Simulation summary

We ran BLYP on Cd3STe2 (space group P31m) and found that its atomic volume is 34.8 Å^3/atom.